Q: What does r2SCAN+rVV10 give for Rh on free-standing graphene with an N_4 divacancy (N substituting rim carbons) (relaxed adsorption geometry) (remark: the spin state depends on the k-mesh)?
A: The Hirshfeld magnetic moment of Rh is 0.00 μB and the total spin moment M_tot is 0 μB.